Compound	Space group	Case	Theory	Remark	Result
Ti2N	No. 136	P bound to the Ti vacancy, P in V_Ti (5 Ti, 1 N nearby), displaced host N, solution energy with vacancy formation, P from PH3, H2 released, μ_Ti = elemental Ti	PBEsol on rescaled r²SCAN geometries	not checked against measurements	energy of solution ΔE_sol (ZPE not included) 3.23 eV; solution energy with zero-point vibrational energy (ZPVE) evaluated at the r2SCAN level 3.06 eV
diamond-cubic Ge	No. 227	Te at a substitutional site, neutral charge state	HSE06 (partly with r²SCAN force constants) + T-matrix and Boltzmann transport	the same calculation in r2SCAN missed its lab check; from a small supercell, whose images affect the defect strongly; the force constants are rough	lattice thermal conductivity κL (300 K, 1e17 defects/cm³) 66.4 W m-1 K-1; kL (300 K, defect conc. 1e18 cm⁻³) 65.6 W m-1 K-1; lattice heat conductivity for 1 × 10¹⁹ defects per cubic centimeter at 300 K 59.8 W m-1 K-1; lattice thermal conductivity (LTC) with 1 × 10^20 defects/cm^3 at T = 300 K 39.6 W m-1 K-1; lattice thermal conductivity κL (300 K, 1e21 defects/cm³) 15.6 W m-1 K-1
polar orthorhombic (Pca21) ZrO2 with N on 3.12% of the anion sites and compensating vacancies on 1.56% of the O sites	-	(111) film at -2% biaxial strain, Zr32O61N2 cell, uniform polarization reversal with oxygen crossing the cation planes, through Pbcm	LDA	the same calculation in r2SCAN+rVV10 missed its lab check; real films switch at far lower fields	intrinsic coercive field from max. dE/dP along the path, forward switching 15.4 MV/cm; intrinsic coercive field for backward switching, from the steepest slope of the energy path 16.1 MV/cm
amorphous gallium-zinc oxide (1:1 Ga:Zn)	-	O atom (bonded to 1 Ga and 2 Zn; 3.45 Å from the defect) at interstitial H (charge -1; as H on metal; nearest metals Zn at 1.6 Å, Zn at 1.8 Å, Ga at 2.9 Å, Zn at 3.2 Å and Zn at 3.3 Å)	r2SCAN	not checked against measurements; a learned potential made the glass; usually not the lowest form at this charge; without the cell's charged background, about 0.2 eV higher per unit of positive charge; with the core hole its sign may differ	O 1s binding energy shift in the initial-state approximation, relative to the O mean in the pristine film -0.74 eV; ΔEB(O 1s, initial state) with respect to the same site in the defect-free cell -0.10 eV
reaction Ir(CO)* → Ir* + CO* on Al/Ir-terminated IrAl(110) precovered with 6.8 Al(CH3) per nm²	-	cell cross-section 1.02 nm^2	harmonic transition-state theory on RPBE//rev-vdW-DF2	the layer rearranges into a higher form than its reference, and a lower one may exist; the barrier may be too high, as the path starts above the reactants' lowest state	log10 of the reverse rate constant in s⁻¹ at 300 °C, per site at unit coverages 3.2
CH3OH* → CH2OH* + H* on Ru(10-15) at a DMBD precoverage of 1.2 nm⁻²	-	1.69 nm² cell, dmbd: 2,3-dimethylbutadiene	harmonic transition-state theory on rev-vdW-DF2	this method missed its lab check on clean surfaces' barriers; any barrier to entering the layer is left out	log10 of the probability of reaction per impinging gas molecule at 300 °C, provided the layer does not block it 0.0
amorphous indium-gallium oxide (2:1 In:Ga)	-	O atom (bonded to 2 In and 1 Ga; 2.58 Å from the defect) at two interstitial H from a split H2 (charge 0; as one H on metal and a hydroxyl; the metals nearest to either H are In at 1.8 Å, Ga at 2.6 Å, In at 2.7 Å, In at 2.7 Å and In at 2.8 Å)	r2SCAN	not checked against measurements; a learned potential made the glass; with the core hole its sign may differ	O 1s binding energy shift in the initial-state approximation, relative to the O mean in the pristine film -0.10 eV; ΔEB(O 1s, initial state) with respect to the same site in the defect-free cell -0.45 eV
HfSiO4	No. 141	Ti replacing Hf complexed with Y replacing Hf, charge 0, spin 1/2, about C1 symmetry, nucleus: O with 1 Si at 1.67 Å, 1 Ti at 2.04 Å and 1 Hf at 2.69 Å, 2.21 Å from the atom with the most spin	PBEsol on HSE06 geometries	-	isotropic hyperfine parameter a for ¹⁷O -38.5 MHz; axial component of the ¹⁷O hyperfine tensor, (A∥ − A_iso)/2 -54.7 MHz; electric quadrupole interaction constant eQV_zz/h of O-17 5.98 MHz; net unpaired spin inside the atomic Voronoi polyhedron 0.352 electrons
TaCl5 adsorbed on hydroxylated wurtzite ZnO(10-10), with 3.0 terminal OH, 3.0 bridging OH and 3.0 H2O per nm²	-	coverage 0.75 per nm², intact	r²SCAN+rVV10	a bond of the surface opens	shortest Ta-O bond length between adsorbate and surface 1.82 Å; shortest O-H···Cl hydrogen bond length, from surface H to acceptor Cl 2.15 Å; largest Ta-Cl bond length change, adsorbed minus free molecule 0.319 Å
chlorinated rutile TiO2(110), with 2.6 terminal Cl and 2.6 bridging Cl per nm²	-	surface Ti atom (bonded to 5 O, and to S of the adsorbate; 2.6 Å below the adsorbate-free surface's top heavy atom) beside intact adsorbed EtSH, coverage 0.87 per nm²	PBEsol ΔSCF on r²SCAN+rVV10 geometries	its lab check passed, but had no case like this; its calibration, in a metal, may not carry over; less sure, as electrons probably drifted into a level that the hole pulls down; less sure for a transition metal in a compound	Ti 2p3/2 core ionization energy (relative to the vacuum level of the surface with no adsorbate, calibrated using one experimental peak) 463.68 eV
an As dangling bond (backed by one Al, one Ga and one In) near the interface of Al2O3 on As-terminated In0.5Ga0.5As(001)	-	1.0 Å into the In0.5Ga0.5As from interface 2, the lower As-terminated (001) face of In0.5Ga0.5As against Al2O3, total charge 0, reaction: As-H + HCl → As-Cl + H2	HSE06	one path at one site in one model; an end point may not be fully relaxed; more than one step, with one saddle converged; not checked against measurements	transition-state energy relative to the isolated neutral passivated site and gas-phase HCl 1.70 eV
α-cristobalite SiO2 cut along the (101) plane and hydroxylated to 4.9 Q³ Si–OH groups per nm²	-	etch step (*O)3Si(CH3) + OH(g) → (*O)3Si(CH2•) + H2O(g) (OH• taking H), supercell cross-section 1.63 nm²	transition-state theory on HSE06-D3(BJ)//r²SCAN+rVV10 with a ωB97M-V cluster correction	r2SCAN+rVV10 missed its lab check on barriers; a barrierless path may exist; semilocal DFT tends to lower or remove radicals' barriers	log₁₀ of the barrier-crossing rate (s⁻¹ per free site) from the gas phase at 600 °C and 1 Torr 4.3; decadic logarithm of the barrier-crossing rate constant in s⁻¹ from the adsorbed state at 25 °C 10.7; decadic logarithm of the barrier-crossing rate constant in s⁻¹ from the adsorbed state at 250 °C 11.3; decadic logarithm of the barrier-crossing rate constant in s⁻¹ from the adsorbed state at 600 °C 11.6
diffusion of the N self-interstitial along the Σ5 (310)[001] symmetric tilt grain boundary in rock-salt TiN	-	-	RPBE	not checked against measurements	segregation energy relative to the same defect in bulk TiN (negative = favourable) -3.67 eV
TiF4 adsorbed on Al-terminated Al3Ti(110) precovered with 7.1 CH3 per nm²	-	1.4 nm² cell	RPBE//rev-vdW-DF2	the layer has a lower arrangement that the search missed; the search may have missed a lower arrangement of the layer; the layer is metastable; a rough estimate, and no saddle	barrier to passage of the molecule through the surface layer, measured from the gas phase 1.91 eV
SiCl4 adsorbed on Si-terminated MnP-type RhSi(011) (axes b < a < c) precovered with 3.8 CH2CHCH2 per nm²	-	cell cross-section 1.58 nm^2	optB88-vdW//rev-vdW-DF2	the same calculation in rev-vdW-DF2 missed its lab check on clean surfaces; the layer rearranges into a lower form than its reference	adsorption energy E_ads (negative = bound) -0.49 eV; change in adsorbate binding energy from the clean surface (positive = weakened, negative = strengthened) 0.06 eV
amorphous gallium-zinc oxide (1:5 Ga:Zn)	-	Ga atom (with a share of the trapped electrons; neighbours O at 1.86, 1.90 and 1.91 Å; nearest metal Zn at 2.40 Å; 1.45 Å from the defect) at an O vacancy (charge 0; the missing O was bonded to 1 Ga and 3 Zn; nearest metals Ga at 1.4 Å, Zn at 1.7 Å, Zn at 2.0 Å, Zn at 2.3 Å and Zn at 3.4 Å)	r2SCAN	a learned potential made the glass	s-electron gain inside the atomic sphere vs. the same atom with no defect 0.08